In experiments on unstrained ZnS (zincblende, F-43m), the band gap is 3.66 eV (300 K, direct). Calculations on zinc-blende ZnS (+2.4% uniaxial strain along [111]) with WC yield a calculated energy band gap of 1.9 eV.